Simulation summary

- tetragonal ordered Hf0.25Zr0.75TaN [I4mm, tetragonal]: GGA-PBEsol V/N 14.1 Å³ per atom
- orthorhombic SiO2 [C222_1, orthorhombic]: r²SCAN+rVV10 computed band-gap energy 6.18 eV [experiment: SiO2 (quartz, P3121): band gap 9.0 eV (approximate)]